Computed values

We ran B3LYP-D4/C-PCM with no outer waters on the aqueous [Ga(CN)(H2O)5]²⁺ ion (octahedral, singlet, ligand bound by 1 C; ligand, in any protonation state: cyanide) and found that its Ga–C(ligand) bond length is 2.010 Å, its minimum Ga–O(H2O) bond distance is 2.026 Å and its largest Ga–Ow bond distance is 2.042 Å.